Computed values

Compound & Symmetry & Case & Theory & Remark & Result \\
\hline
(101) face of alpha-cristobalite SiO₂ carrying 4.9 hydroxyls per square nanometre as single silanols & - & Si atom (bonded to 2 F, and to O of the surface) of intact adsorbed SiF2, coverage 0.61 × 10¹⁴ cm⁻² & r²SCAN ΔSCF on r²SCAN+rVV10 geometries & not checked against measurements; at best metastable, as a reacted form is lower & silicon 2p3/2 core-electron binding energy shift (ΔCEBE) from Si bonded to 2 F in gaseous SiF₂ -1.76 eV; initial-state contribution to the silicon 2p3/2 chemical shift from silicon with 2 bonded fluorine neighbours in SiF₂ vapour -0.50 eV; screening term in ΔE_B(Si 2p3/2) relative to Si bound to 2 F in SiF₂(g) -1.26 eV \\
Si₂₈B₆P₄O₇₅ model of BPSG with three B and two P for every 14 Si & - & one NH3 molecule & transition-state theory on rev-vdW-DF2 on r²SCAN+rVV10 geometries & not checked against measurements; the glass is a bond-switching model; may hold only below about 10^-1 Pa; uncertain by an order of magnitude or more; a real film may be far more permeable; in some cells a lower path may be missing, or the barrier is only a lower bound for its path & common logarithm of the infinite-dilution permeability in mol m⁻¹ s⁻¹ Pa⁻¹ at T = 25 °C (median of 5 supercells) -24.3 \\
the gas-phase dissociative electron attachment e⁻ + CH2ClCH2Cl → CH2ClCH2⁻ (as loosely held pieces) + Cl & - & parent molecule: 1,2-dichloroethane & r²SCAN-D4//ωB97X-D3(BJ) & not checked against measurements & minimum energy thermochemically required for the reaction at 0 K 0.68 eV \\
complex of PtClF₅ with AlCl₂F formed when PtF₆ and AlCl₃ exchange ligands in the gas phase & - & multiplicity = 3 & ωB97X-D3(BJ) & - & scissile Pt–F bond distance 4.15 angstrom; Mayer bond order of the Pt–F bond broken in the reaction 0.00; scissile Al–Cl bond distance 2.44 angstrom; Mayer bond order of the Al–Cl bond broken in the reaction 0.49; Pt–Cl distance (bond formed in the reaction) 2.28 angstrom; bond order (Mayer) of the Pt–Cl bond formed on going from reactants to products 0.74 \\
hydrogenated amorphous silicon-carbon alloy (a-SiC:H) with 42 at.% H (model composition Si₄₀C₄₄H₆₀) & - & one NH3 molecule, bottleneck geometry for a single cell: centre to nearest atom of the empty glass 1.63 Å, shortest guest–glass separation H···H 1.65 Å & r²SCAN on r²SCAN+rVV10 geometries & not checked against measurements; the glass is a bond-switching model; a lower path may be missing & permeation activation energy E_P (maximum along the most favorable pathway through the glass, measured from the free gas) 1.05 eV; percolation barrier for diffusion through the glass, measured from the deepest site 1.18 eV \\
In substituting for one Ir atom at a depth of 0.8 Å in Si-terminated IrSi(011) & - & lattice parameters b < a < c, In moves off the lattice site on relaxation & BEEF-vdW on rescaled rev-vdW-DF2 geometries & the same calculation in rev-vdW-DF2 missed its lab check on pure metals; reference state: a whole plane shifted sideways, so it may depend on the slab's size & ΔE_seg (this site minus the equivalent site at 3.5 Å depth) -1.40 eV \\
orthorhombic intermetallic Lu₃Cu₃Ga₈ & Immm & structure optimized with r2SCAN, axes chosen so that c > b > a & r²SCAN + Boltzmann transport with a constant relaxation time & this method missed its lab check on Hall coefficients for a constant mean free path; the mean Hall coefficient's sign depends on the scattering that is assumed & ordinary R_H at 295 K (H ∥ a, low-field limit, negative if electron-like) -0.252 ×10⁻¹⁰ m³/C; normal Hall coefficient at 295 K (low field along b, negative for n-type conduction) -2.00 ×10⁻¹⁰ m³/C; R_H (ordinary, B → 0, B ∥ c, T = 295 K, negative if electron-like) 9.56 ×10⁻¹⁰ m³/C; ordinary ⟨R_H⟩ (295 K, B → 0, orientation average) 2.44 ×10⁻¹⁰ m³/C \\
a-Al₂O₃ slab with 7.2 surface OH per nm² & - & reaction CHO2* + H* → H2 + CO2* at a full inhibitor layer of HCOOH (bound by HCOOH + OH* → CHO2* + H2O; 4.5 per nm²), in-plane cell area 1.11 nm² & optB88-vdW//r²SCAN+rVV10 & r2SCAN+rVV10 missed its lab check on layers' densities and losses; a product that is written as adsorbed lies loose; one patch of a glass that a learned potential made; other bonds change too; the initial surface has a lower form; the slab has a lower form & reaction energy with products at infinite separation 0.77 eV \\
bare m-HfO₂(1̄11) surface & - & surface Hf atom (bonded to 6 O and H; 0.9 Å below the adsorbate-free surface's top heavy atom) beside reacted B2H6 (rearranged), coverage 0.76 × 10¹⁴ cm⁻² & r²SCAN ΔSCF on r²SCAN+rVV10 geometries & its lab check passed, but had no case like this; its calibration, in a metal, may not carry over; other products may be lower; less sure for a transition metal in a compound & Hf 4f7/2 core ionization energy (relative to the vacuum level of the surface with no adsorbate, calibrated using one experimental peak) 21.64 eV \\
unrelaxed (coherent) Si₀.₅Ge₀.₅(001)-(2×1) layer with the in-plane lattice of Si, −2.0% strain, H-terminated surface & - & reaction PH3(g) + H* → PH2* + H2(g) (exchange with a surface group; the two bonds swap partners) at a surface Si atom, in-plane supercell area 2.36 nm² & RPBE//r²SCAN+rVV10 & not checked against measurements; one random arrangement of the alloy & energy of adsorption before reaction, with negative values for bound states 0.20 eV; reaction energy from separated reactants to separated products -0.07 eV; E_rxn with the gaseous product still adsorbed, relative to the separated reactants -0.05 eV; E_des of the gaseous product -0.01 eV \\
gaseous VO(NH2) & - & name: amidooxovanadium & ωB97M-V//ωB97X-D3(BJ) & - & spin multiplicity of the ground state 3 \\
barium-doped HfO₂ in the polar Pca2_1 phase, Ba on 3.12% of cation sites with compensating V_O on 1.56% of O sites & - & ε = +3% (biaxial), (111) film, Hf₃₁BaO₆₃ SQS supercell, uniform P reversal, spacer and polar layers trading places & GGA-PBEsol & the same calculation in r2SCAN+rVV10 missed its lab check; real films switch at far lower fields & intrinsic E_c from the steepest slope of the path (forward) 9.5 MV/cm; intrinsic coercive field from the maximum slope of the switching path, backward 10.3 MV/cm \\
gaseous SiH3(NEt2) & - & - & PBE0-D3(BJ) & - & molecular dipole moment 1.19 D; E(HOMO) -6.34 eV; calculated ΔE_HOMO-LUMO 6.12 eV; ZPE 431.2 kJ/mol; standard molar entropy at 298 K 389 J/(mol K); ω of the strongest IR band (harmonic) 972 cm^-1 \\
cubic HfN (hafnium nitride) & Fm3̄m & vacancy-assisted Zn migration, substituting for Hf, as a complex with a vacant Hf site & RPBE on r²SCAN geometries & the same calculation in r2SCAN missed its lab check & diffusion activation energy at constant vacancy concentration 3.42 eV \\
the reaction Mo((CH3)3CN)2(N(CH3)2)2* → Mo((CH3)3CN)(N(CH3)2)2* + (CH3)3CN* on Si-terminated Mo3Si(110) & - & - & optB88-vdW//rev-vdW-DF2 & the same calculation in rev-vdW-DF2 missed its lab check; the barrier may be far too high, as the path may not begin at the reactant's lowest pose & E_TS − E_IS, with the adsorbed reactant as initial state 1.21 eV; transition-state energy relative to the gas-phase reactant -1.97 eV \\
gaseous MoO2Br2 & - & name: dibromodioxomolybdenum & binary-encounter-Bethe (BEB) theory on Hartree-Fock orbitals with an ωB97M-V threshold & not checked against measurements; Hartree-Fock's electronic state may differ from DFT's & electron-impact ionisation rate coefficient for Maxwellian electrons at kT = 2 eV 1.7e-16 m³/s; electron-impact ionisation rate coefficient for Maxwellian electrons at kT = 3 eV 1.8e-15 m³/s; electron-impact ionisation rate coefficient for Maxwellian electrons at kT = 5 eV 1.4e-14 m³/s; electron-impact ionisation rate coefficient for Maxwellian electrons at kT = 10 eV 8.2e-14 m³/s \\
[12̄10] symmetric tilt grain boundary with boundary plane (101̄2) in hcp Re & - & - & r²SCAN & - & closest Re-Re approach 2.60 angstrom \\
the transition state of the gas-phase silylation SiCl(CH3)3 + SiH4 → CH3Si(CH3)2SiH3 + HCl & - & singlet path & ωB97X-D3(BJ) & - & interatomic distance R(Si-Cl) of the cleaving bond 2.90 angstrom; Mayer bond order of the breaking Si–Cl bond 0.27; interatomic distance R(H-Si) of the cleaving bond 1.65 angstrom; Mayer bond order of the breaking H–Si bond 0.42; length of the forming Si–Si bond 2.65 angstrom; Mayer bond order for the newly forming silicon–silicon bond 0.44 \\
amorphous In₂O₃ & - & O atom (bonded to 4 In; 3.48 Å from the defect) at interstitial H (charge -1; as a hydroxyl; nearest metals In at 2.9 Å, In at 2.9 Å, In at 2.9 Å, In at 3.0 Å and In at 3.0 Å) & LAK on r²SCAN geometries & such values missed their lab check; a learned potential made the glass; it may ionize in a larger cell; metals trap two of the electrons, and in HSE06 such forms are almost never as stable as charge +1; includes a lasting rearrangement of the glass & nuclear quadrupole coupling constant C_Q of ¹⁷O -1.79 MHz \\
gas-phase reaction BiH2Br → BiH2 + Br & - & - & ωB97M-V//PBE0-D3(BJ) & not checked against measurements & bond dissociation enthalpy, ΔH_298 239.0 kJ/mol; ΔG (298 K, 1 bar) 204 kJ/mol; ΔG (500 K, 1 bar) 180 kJ/mol; ΔG (700 K, 1 bar) 156 kJ/mol \\
disordered RuO2 layer on Ru(0001), with 3.8 OH per nm² (a model of ruthenium's native oxide) & - & inhibitor layer of bis(dimethylamino)dimethylsilane (bound by SiMe2(NMe2)2 + H* → SiC4H12N* + C2H7N), 1.57 nm² cell, 0.6 molecules per nm² & r²SCAN+rVV10 & one patch of a glass that a learned potential made & mean Si–O bond distance between adsorbate and surface 1.65 angstrom; mean N–Ru bond distance between adsorbate and surface 2.14 angstrom; mean Bader charge of the largest adsorbed fragment of a molecule 1.15 e; change in the surface-normal dipole moment per cell compared with the uninhibited surface, positive if its positive end is on the vacuum side 0.73 e Å \\
gaseous BH(OH) & - & name: hydrido(hydroxo)boron & ωB97X-D3(BJ) & - & harmonic vibrational wavenumber (mode 1 of 6, in increasing order) 743 cm^-1; harmonic vibrational wavenumber (mode 2 of 6, in increasing order) 872 cm^-1; harmonic vibrational wavenumber (mode 3 of 6, in increasing order) 1097 cm^-1; harmonic vibrational wavenumber (mode 4 of 6, in increasing order) 1355 cm^-1; harmonic vibrational wavenumber (mode 5 of 6, in increasing order) 2584 cm^-1; harmonic vibrational wavenumber (mode 6 of 6, in increasing order) 3870 cm^-1 \\
reaction 2 Ru(dmbd)(CO)3(g) + Si3H8(g) → Ru2Si3(s) + 6 C2H2(g) + 6 CO(g) + 8 H2(g) & - & dmbd: 2,3-dimethylbutadiene & ωB97M-V with measured sublimation enthalpies and rev-vdW-DF2's formation energy of the solid & this method missed its lab check & enthalpy change of the reaction at 298 K 12.82 eV \\
a-InGaZnO₄ at a low density of 5.24 g/cm³ & - & O atom (bonded to 2 Ga and 2 Zn; 3.08 Å from the defect) at interstitial H (charge -1; as H on metal; nearest metals In at 1.8 Å, In at 2.8 Å, Ga at 3.0 Å, Zn at 3.2 Å and In at 3.3 Å) & HSE06 on r²SCAN geometries & such values missed their lab check; a learned potential made the glass; usually not the lowest form at this charge; includes a lasting rearrangement of the glass & nuclear quadrupole coupling constant C_Q of ¹⁷O 2.80 MHz \\
pre-reaction complex of the gas-phase oxidative addition Ru(CO)₃ + HCl → RuHCl(CO)₃ & - & singlet state & ωB97M-V//ωB97X-D3(BJ) & not checked against measurements & 298 K enthalpy referenced to the isolated reactants -65.7 kJ/mol \\
bare (100) face of TiN & - & C atom (in C2H6N; bonded to 3 H and N; one of 2 alike) of the adsorbed product of the step Hf(NMe2)4 → Hf(NMe2)3* + NMe2*, coverage 0.86 × 10¹⁴ cm⁻² & r²SCAN ΔSCF on r²SCAN+rVV10 geometries & its lab check passed, but had no case like this; the program warned about the relaxation's electronic state; the product may have lower forms; the hole is probably overscreened in this small cell & C 1s binding energy (referenced to the Fermi level, calibrated to one measured line) 286.21 eV \\
CHCO adsorbed on Ru(0001) precovered with 11.8 O per nm² & - & 1.02 nm² cell & optB88-vdW//rev-vdW-DF2 & the same calculation in rev-vdW-DF2 missed its lab check on clean surfaces; an adsorbed state may be short-lived & formation energy relative to CH₄(g), H₂O(g) and H₂(g) 3.40 eV; ΔE_ads relative to the clean surface (positive = weaker adsorption) 1.27 eV \\
gas-phase reaction Fe(C6H6)(dmbd) → Fe(C6H6) + dmbd & - & dmbd: 2,3-dimethylbutadiene & r²SCAN-D4//PBE0-D3(BJ) & not checked against measurements; the functionals disagree widely & bond dissociation enthalpy, ΔH_298 271.2 kJ/mol \\
PH₃ on Ge(100)-(2×1) where every dimer carries one OH on one atom and one H on the other, the OH always on the same side of the row & - & molecularly adsorbed at 0.78 per nm² & rev-vdW-DF2//r²SCAN+rVV10 & not checked against measurements & binding energy to the surface (negative if bound) -0.33 eV \\
the reactant complex of the gas-phase ligand exchange TiBr4 + SiH3N(CH3)2 → Ti(N(CH3)2)Br3 + SiH3Br & - & singlet & ωB97X-D3(BJ) & - & relative entropy at 298 K and 1 bar (vs. separated reactants) -183.3 J/(mol K); q_Hirshfeld (first reactant fragment) -0.13 e \\
gas-phase dissociation ZnMe(NHtBu) → Zn(NHtBu) + CH3 & - & - & B2GP-PLYP-D3(BJ)//ωB97X-D3(BJ) & not checked against measurements & BDE at 0 K 3.17 eV \\
gaseous RuH(PF3) & - & name: hydrido(trifluorophosphine)ruthenium & ωB97M-V//ωB97X-D3(BJ) & - & Ru 4d contribution to the hole orbital after ionisation without geometry relaxation 100 %; r_rms (ionized orbital, vertical ionization) 1.1 angstrom \\